{"formula": "IrPt₅", "sg": "C2/m, no. 12", "xc": "r2SCAN meta-GGA", "cell volume per atom [Å3/atom]": 15.1}